bare W(110) surface, H2O adsorbed on a full inhibitor layer of trimethoxy(phenyl)silane (bound by SiPh(OMe)3 → SiC9H13O3* + ½ H2; 1.3 per nm²), 1.48 nm² supercell; transition-state theory on rev-vdW-DF2//r²SCAN+rVV10 (remark: r2SCAN+rVV10 missed its lab check on layers' densities and losses; includes a rearrangement of the surface; some of the layer's molecules broke further as it was packed); Arrhenius Ea for molecular desorption at 250 °C 0.69 eV; common logarithm of k_des in s⁻¹ for the molecularly adsorbed species leaving intact at 150 °C 8.1; common logarithm of k_des in s⁻¹ for the molecularly adsorbed species leaving intact at 250 °C 9.7; common logarithm of k_des in s⁻¹ for the molecularly adsorbed species leaving intact at 350 °C 10.8; common logarithm of k_des in s⁻¹ for the molecularly adsorbed species leaving intact at 450 °C 11.5
a-HfO2 with an OH site density of 6.7 sites/nm², tris(methylcyclopentadienyl)yttrium adsorbed on a full inhibitor layer of aniline (bound by aniline + OH* → C6H6N* + H2O; 4.2 per nm²), 1.19 nm² slab cell, gas phase at 10 Pa; transition-state theory on HSE06-D3(BJ)//r²SCAN+rVV10 (remark: not checked against measurements; one patch of a glass that a learned potential made; with estimated vibrations); common logarithm of the fraction of sites occupied by the intact molecule at equilibrium at 250 °C, disregarding reactions -6.4
bare Cu(111) surface, reaction Hf(MeCp)2Me2 → C14H19Hf* + H* (by C-H scission; Hf(MeCp)2Me2 = dimethylbis(methylcyclopentadienyl)hafnium), 1.48 nm² supercell; RPBE//r²SCAN+rVV10 (remark: r2SCAN+rVV10 missed its lab check on barriers); barrier height measured from the adsorbed state 1.82 eV; energy of the transition state with respect to the separated reactants 2.45 eV
pristine (100) surface of TiN, reaction RuCpEt(CO)2 → Ru(C5H5)Et(CO)* + CO* (RuCpEt(CO)2 = dicarbonyl(cyclopentadienyl)(ethyl)ruthenium) at a full inhibitor layer of aniline (bound by aniline → C6H6N* + ½ H2; 4.5 per nm²), less one molecule per cell,, 1.78 nm² slab cell, gas phase at 10 Pa; transition-state theory on r²SCAN+rVV10 (remark: not checked against measurements; from a constrained structure, not a true saddle; the product can fall back, so it assumes a further step that takes 1 s; with estimated vibrations); log₁₀ of the net reaction rate per surface site (s⁻¹) at 150 °C, side reactions ignored -26.1; log₁₀ of the net reaction rate per surface site (s⁻¹) at 250 °C, side reactions ignored -24.3; log₁₀ of the net reaction rate per surface site (s⁻¹) at 350 °C, side reactions ignored -23.0
α-cristobalite SiO2(101) surface with 4.9 Si-H groups per nm², reaction Si-H* + RuCp2 → Si-Ru(C5H5)* + CpH (RuCp2 = bis(cyclopentadienyl)ruthenium), 1.63 nm² slab cell, gas phase at 10 Pa; transition-state theory on HSE06-D3(BJ)//r²SCAN+rVV10 (remark: not checked against measurements); Ea for desorption of the gaseous product (Arrhenius, 250 °C) 0.60 eV; decadic logarithm of the rate constant for release of the gaseous product from the surface in s⁻¹ at 250 °C 11.2
bare Ru(0001) surface, RuO4 adsorbed on a full inhibitor layer of octylphosphonic acid (bound by OctPO3H2 → PC8H18O3* + ½ H2; 5.7 per nm²), less one molecule per cell,, 1.57 nm² supercell; transition-state theory on optB88-vdW//r²SCAN+rVV10 (remark: not checked against measurements; the adsorbed precursor is ionized, so this holds only at about one per cell; the reference layer relaxed to a lower form; with estimated vibrations); Arrhenius Ea for molecular desorption at 250 °C 1.36 eV; common logarithm of k_des in s⁻¹ for the molecularly adsorbed species leaving intact at 150 °C -0.8; common logarithm of k_des in s⁻¹ for the molecularly adsorbed species leaving intact at 250 °C 2.3; common logarithm of k_des in s⁻¹ for the molecularly adsorbed species leaving intact at 350 °C 4.4
amorphous Ta2O5 surface of 4.7 OH/nm² carrying the O-MoO2Br* product of the MoO2Br2 step O-H* + MoO2Br2 → O-MoO2Br* + HBr, H2 adsorbed, 1.27 nm² supercell; transition-state theory on r²SCAN+rVV10 (remark: not checked against measurements; one patch of a glass that a learned potential made; the precursor's own reaction is doubtful; the reference surface relaxed to a lower form; the slab has a lower form); Arrhenius Ea for molecular desorption at 250 °C 0.01 eV; lg(A/s⁻¹) for desorption of the undissociated molecule, T = 250 °C 12.4; common logarithm of k_des in s⁻¹ for the molecularly adsorbed species leaving intact at 150 °C 12.3; common logarithm of k_des in s⁻¹ for the molecularly adsorbed species leaving intact at 250 °C 12.3; common logarithm of k_des in s⁻¹ for the molecularly adsorbed species leaving intact at 350 °C 12.3; common logarithm of k_des in s⁻¹ for the molecularly adsorbed species leaving intact at 450 °C 12.3
bare Mo(110), bis(acetylacetonato)dicarbonylruthenium adsorbed, 1.54 nm² cell; r²SCAN+rVV10 (remark: the adsorbed molecule has a nearly broken bond); supercell dipole moment change due to adsorption, positive when the positive end points to the vacuum 0.84 e Å; ΔΦ_ads -1.04 eV; zero-point correction to the adsorption energy, ΔE_ZPE -0.21 eV; adsorption entropy ΔS_ads at 250 °C and 1 bar, harmonic approximation -261 J/(mol K)